Calculated properties

| compound | symmetry | system | theory | remark | result |
|---|---|---|---|---|---|
| Ga$_4$PtSrSi$_2$ | R$\bar{3}$m | - | r2SCAN+rVV10 | - | calculated density 6.36 g/cm^3; energy above the lowest-energy combination of other phases 103 meV atom⁻¹; atomization energy per atom 4.14 eV per atom; density of states at the Fermi energy 0.22 per eV per atom |
| In$_4$MgNa$_2$ | I4/mmm | - | phonons alone in PBEsol, at 300 K | - | electron mean free path at 300 K 12.2 nm |
| CdBrF | Pnma | - | DD-r2SCANH with spin-orbit coupling | - | offset of the lowest direct gap above the band gap computed with DD-r²SCANH 0.00 eV |
| Ag$_2$CaO$_4$ | I4$_1$/a | - | HSE06 | - | computed direct band gap 2.70 eV; calculated density 5.97 g/cm^3; energy above the lowest-energy combination of other phases 64 meV atom⁻¹ |
| VBaLiO$_4$ | I$\bar{4}$ | - | r2SCAN | without LO-TO splitting | maximum zone-center phonon frequency (no LO-TO splitting) 855 cm-1 |
| K$_3$F$_7$ | C2/m | - | r2SCAN+rVV10 | - | volume per atom 15.0 Å³ per atom |
| RaLiCl$_3$ | Pm$\bar{3}$m | - | r2SCAN | - | magnetic moment per atom 0.00 Bohr magnetons per atom |
| ZnRh | Pm$\bar{3}$m | element: Rh | r2SCAN, initial state alone | - | average Rh 3d5/2 binding energy in the initial-state approximation 305.93 eV; largest initial-state Rh 3d5/2 core-level shift between any two sites 0.00 eV |
| schafarzikite-type zinc antimonite | - | - | r2SCAN | - | calculated density 5.69 g/cm^3; energy above the lowest-energy combination of other phases -8 meV atom⁻¹; atomization energy per atom 4.04 eV per atom |
| Cs$_2$NO$_2$Cl | Pmm2 | - | HSE06+D3 | - | volume per atom 24.9 Å³ per atom |
| CdBaSbH | Pmn2$_1$ | - | r2SCAN | - | calculated density 5.93 g/cm^3; energy above the lowest-energy combination of other phases 19 meV atom⁻¹; atomization energy per atom 2.74 eV per atom |
| MgPt3O4 | C2/m | - | r2SCAN | - | E$_{form}$ -1.12 eV per atom |